Calculated properties

Mg2ZnAs2 in P3m1 by HSE => formation energy from the elements -0.6 eV/atom
Ba2BiScO5 in I4mm, temperature: 300 by PET-MAD, anharmonic (SCPH), static frequency at 300 K, on a structure that the potential relaxed and DFT didn't => static-limit frequency of the softest q = 0 optical phonon at 300 K from SCPH with a machine-learned force field 55 cm^-1
Rb2Bi2Al2O7 in P-3m1 by r²SCAN => cell volume per atom 19 Å3/atom
Ba2Sn in Fm-3m by HSE => total (electronic + ionic) dielectric constant 15
Ru2OsBe in P4/mmm, No. 123 by r²SCAN => formation energy from the elements -0.1 eV/atom
KLiO in Cmce, No. 64 by r²SCAN => cell volume per atom 16 Å3/atom
Ni6SiTe2 in I4mm, No. 107 by r²SCAN (remark: the magnetic order is undecided) => magnetization M 0.0 Bohr magnetons per atom
AgBiHgS3 in Cc, No. 9 by r2SCAN+rVV10 => ρ 7.38 g/cc, E_hull (compound itself excluded from the hull) 23 meV/atom, cohesive energy 2.90 eV/atom
Sr2Re3O12Cl in P-1 by HSE06, on the structure from r2SCAN => high-frequency dielectric constant (HSE06) 2.56
Ho3MgC in Pm-3m, No. 221 by r²SCAN => cell volume per atom 24 Å3/atom
TiIrGa in F-43m, No. 216 by r²SCAN => calculated Eg 0.0 eV
SnSiP in P-3m1, No. 164 by vdW-DF-cx => cell volume per atom 22 Å3/atom
LiTlO2 in Pnma by r²SCAN => cell volume per atom 12 Å3/atom
LiZnSb in F-43m, No. 216 by r2SCAN, Reuss's bound at 300 K => r2SCAN Reuss-averaged bulk modulus at 300 K 44 GPa
ordered Na0.5Li0.5BeF3 in P42/nnm, No. 134 by r2SCAN+rVV10 => magnetization M 0.0 Bohr magnetons per atom
tetragonal double perovskite Sr2GaSbO6 by r²SCAN => maximum eigenvalue of the hole effective-mass tensor 2.62 m_e, VB1–VB2 splitting at the VBM 0.00 eV, smallest splitting between the lowest and next conduction bands near the conduction band minimum 3.89 eV, smallest separation ΔE_min to the next band for near-edge hole states 0.00 eV, energy separation between the CBM and the opposite-spin conduction band edge 0.00 eV, depth of the highest opposite-spin valence state below the valence band maximum 0.00 eV
KCaBi in P4/nmm, No. 129 by r²SCAN => cell volume per atom 41 Å3/atom
K2Ca(TeO3)2 in R-3m, No. 166 by r²SCAN => magnetization M 0.0 Bohr magnetons per atom
SnTaO3F in Pna21, No. 33 by r²SCAN => ρ 7.12 g/cc, E_hull (compound itself excluded from the hull) 6 meV/atom, cohesive energy 6.05 eV/atom
MoO2(OH) in P1, No. 1 by r2SCAN+rVV10 => frequency of the lowest-lying optic mode at the zone centre 143 cm^-1, maximum zone-center phonon frequency with LO-TO splitting 3146 cm^-1
YSi2B2 in I4/mmm by r²SCAN => magnetization M 0.0 Bohr magnetons per atom
Hf6RuBi2 in P-62m, No. 189, element: Ru, at: L by a learned potential, harmonic, on a structure that the potential relaxed and DFT didn't => minimum optical mode frequency at Γ from a machine-learning force field (MLFF, imaginary modes negative) 66 cm^-1, maximum phonon frequency at Γ from a machine-learned interatomic potential (no NAC) 181 cm^-1, lowest cell-doubling zone-boundary phonon frequency (MLIP, imaginary modes shown as negative) 37 cm^-1, MLIP minimum phonon frequency ω_min (negative if imaginary, otherwise 0) 0 cm^-1, maximum phonon frequency (machine-learning potential) 202 cm^-1, ⟨ωph⟩ (ML potential) 110 cm^-1
TlAgSe in Pnma, No. 62 by r2SCAN+rVV10 => total (electronic + ionic) dielectric constant 39
Tl2GeF6 in P-3m1 by r2SCAN+rVV10 => ρ 7.18 g/cc, E_hull (compound itself excluded from the hull) -62 meV/atom, cohesive energy 4.06 eV/atom